## H-transfer step from adsorbed CHCHCHCHCH to the Cu(111) surface, CHCHCHCHCH* → CHCHCHCCH* + H*
rev-vdW-DF2 results
remark: not checked against measurements
reaction energy (each species adsorbed separately): 0.44 eV

## bare TiN(100) versus amorphous SiO2 with 4.1 OH per nm², initial uptake of (benzene)(1,3-cyclohexadiene)ruthenium after the inhibitor bis(dimethylamino)dimethylsilane (100 Pa; a layer with a one-molecule gap in each cell wherever it stays), precursor at 10 Pa
transition-state theory on rev-vdW-DF2//r²SCAN+rVV10 (no better than guessing on published processes) results
remark: this method missed its lab check on sticking probabilities; first steps on ideal surfaces, not a film's selectivity; one patch of a glass that a learned potential made; the limits are for a further step that takes 1 s or no time; the slab has a lower form; this approach missed its lab check on selectivity; uptake on SiO2 is rough; uptake on TiN(100) is rough
lower limit of log10 of the uptake rate on TiN(100) over that on SiO2 (250 °C): 17.7
upper limit of log10 of the uptake rate on TiN(100) over that on SiO2 (250 °C): 19.2

## zinc-blende Ge₀.₅Si₀.₅, gold incorporated on the germanium sublattice, ordered structure, -1 charge state, defect concentration 1×10²⁰ cm⁻³, electron-phonon scattering neglected
r²SCAN + T-matrix and Boltzmann transport results
remark: this method missed its lab check on dopants that give free carriers; rough, as its electronic state depends on the k-points; the real, disordered material conducts heat much less well; sensitive to a small gap between the defect's levels
lattice thermal conductivity at 300 K (free paths limited by boundaries to 20 nm): 6.79 W/(m K)
lattice thermal conductivity at 300 K (free paths limited by boundaries to 100 nm): 11.9 W/(m K)
lattice thermal conductivity at 300 K (free paths limited by boundaries to 1000 nm): 16.6 W/(m K)

## amorphous indium zinc oxide (2:1 In:Zn) with one O replaced by N
HSE06 hybrid DFT results
remark: a learned potential made the glass; not checked against measurements, and a related check on crystals missed; a single hole may be bound too weakly
standard deviation over sites of the transition level (+1/0): 0.47 eV
standard deviation over sites of the transition level (0/-1): 0.29 eV
standard deviation over sites of the transition level above valence band (+1/0): 0.45 eV
standard deviation over sites of the transition level above valence band (0/-1): 0.29 eV

## fluorinated β-Ga₂O₃(010) with 11.6×10¹⁴ F/cm², reaction Ga(OH)2* + F* → Ga vacancy + GaF(OH)2(g) at a top Ga atom (originally bonded to 3 F and 2 O), 1.37 nm² supercell
r²SCAN+rVV10 results
remark: not checked against measurements; the surface is metastable, as it has a lower form
desorption energy of the etch product: 5.48 eV

## an O dangling bond (backed by one Si) with F in place of the O near the interface of SiO2 on the polar faces of 4H-SiC, 3.3 Å into the amorphous SiO2 from interface 1, the Si face, (0001), of 4H-SiC against SiO2
HSE06 hybrid DFT results
remark: one site in one model; shallow levels aren't counted
stable charge across the gap of 4H-SiC: 0.00 e

## indium antimonide (InSb) (No. 216), stretched along [110], otherwise unconstrained
DFT (PBEsol) results
true tensile stress (at 1% tensile strain): 0.55 GPa
true tensile stress (at 2.5% tensile strain): 1.36 GPa
true tensile stress (at 5% tensile strain): 2.54 GPa
true tensile stress (at 7.5% tensile strain): 3.57 GPa
true tensile stress (at 10% tensile strain): 4.44 GPa
true tensile stress (at 12.5% tensile strain): 5.18 GPa

## magnesium oxide (MgO), arsenic incorporated on the magnesium sublattice, q = +1, n_def = 1 × 10²⁰ cm⁻³, no scattering by free carriers
HSE06 (partly with r²SCAN force constants) + T-matrix and Boltzmann transport results
remark: the same calculation in r2SCAN missed its lab check on dopants that give free carriers
mean phonon-defect scattering rate from the mass change alone (2 THz): 0.51 ns⁻¹
mean phonon-defect scattering rate from the mass change alone (3 THz): 4.1 ns⁻¹
mean phonon-defect scattering rate from the mass change alone (4 THz): 29 ns⁻¹
mean phonon-defect scattering rate from the mass change alone (6 THz): 160 ns⁻¹
mean phonon-defect scattering rate from the mass change alone (8 THz): 34 ns⁻¹
mean phonon-defect scattering rate from the mass change alone (12 THz): 20 ns⁻¹

## gallium antimonide (GaSb), boron incorporated on the gallium sublattice, charge-neutral
PBEsol (partly with r²SCAN force constants) + T-matrix and Boltzmann transport results
remark: the same calculation in r2SCAN missed its lab check; the host's gap nearly or wholly closes in this functional
threshold defect concentration (lowering the lattice thermal conductivity at 300 K by 10%): 2e+19 cm⁻³
threshold defect concentration (lowering the lattice thermal conductivity at 300 K by 50%): 3.2e+20 cm⁻³

## benzotriazole adsorbed on amorphous SiO2 with 4.1 OH per nm², coverage 0.69 per nm², intact
rev-vdW-DF2//r²SCAN+rVV10 results
remark: the same calculation in r2SCAN+rVV10 missed its lab check; one small patch, and a learned potential made the glass; the surface is metastable, as it has a lower form
adsorption energy (negative if bound): -1.39 eV

## SiOCN glass (H atomic fraction 11%, model stoichiometry Si₄₀O₄₀N₁₈C₁₀H₁₄), one HCl molecule, at one cell's bottleneck, in a ring of 9 Si, 2 C, 4 N and 3 O atoms, centred 1.8 Å from the nearest atom of the undisturbed glass, closest contact H to H 1.91 Å
PBE0-D3(BJ) on r²SCAN+rVV10 geometries results
remark: not checked against measurements; the glass is a bond-switching model; for the intact gas, which may also react with the glass
barrier to permeation (highest point of the easiest path through the glass, relative to the free gas): 0.96 eV
barrier to diffusion (highest point of the easiest path through the glass, relative to the lowest site): 1.53 eV

## lone molybdenum (Mo) atom on free-standing pristine monolayer h-BN, lattice stretched 6% in both in-plane directions, adatom at its adsorption site, supercell with 72 sheet atoms
r²SCAN+rVV10 results
highest filled level relative to the vacuum (on the atom's side): -4.46 eV
lowest empty level relative to the vacuum (on the atom's side): -1.88 eV

## gas-phase ion-pair formation e⁻ + Co(OMe)2 → Co(OMe)⁻ + OCH3⁺ (rearranged) + e⁻
PBE0-D3(BJ)//ωB97X-D3(BJ) results
remark: not checked against measurements
thermochemical threshold energy at 0 K: 9.91 eV

## Ga dissolved interstitially in low-k organosilicate glass (SiCOH) with two CH3 groups for every three Si, ε_F = E_g/2, referenced to the VBM
DD-PBE0 on r²SCAN geometries results
remark: not checked against measurements; the glass is a bond-switching model
most stable charge state: 1 e

## Be and Ti co-doped wurtzite AlN (16.7% and 16.7% of cation sites, respectively), 0 GPa, Al₃₂Be₈Ti₈N₄₈ quasirandom supercell, single configuration, one polar domain
HSE06 hybrid DFT results
remark: the same calculation in r2SCAN+rVV10 missed its lab check
piezoelectric constant d33: 12.7 pm/V
piezoelectric constant d31: -4.1 pm/V
piezoelectric constant d15: -0.7 pm/V
piezoelectric constant d33,f of a clamped film (along c): 8.81 pm/V

## Mo(110)-(2×1) with 0.5 ML of O in threefold hollow sites, adsorbed atomic H, areal coverage of 0.89 per square nanometer
r²SCAN on r²SCAN+rVV10 geometries results
work function with the adsorbate: 5.15 eV